In2CrZr2S6 (C2/m, no. 12) / DFT-r2SCAN / net magnetization 0.0 Bohr magnetons per atom